When CaRbCsBr2Cl2 (Cmcm) is calculated with r²SCAN, the E_form is -2.36 eV per atom.
We ran PBE on Pt2RbTe3 (R-3m) and found that its average volume per atom is 33.2 Å³ per atom.
When PtGeS (Pca2_1) is calculated with r²SCAN+rVV10, the total magnetic moment per atom is 0.00 μB/atom.
When Cr2NaO3 (R-3m) is calculated with r²SCAN, the average volume per atom is 10.5 Å³ per atom.
We ran PBE on ZrBr (R3m) and found that its E_form is -0.81 eV per atom.
We ran r²SCAN on HgAgNa4F8 (I4/mmm) and found that its total magnetic moment per atom is 0.00 μB/atom.
When Co5Lu (P6/mmm) is calculated with r²SCAN, the total magnetic moment per atom is 1.33 μB/atom.
When Ac2O2Se (P-3m1) is calculated with r²SCAN, the total magnetic moment per atom is 0.00 μB/atom.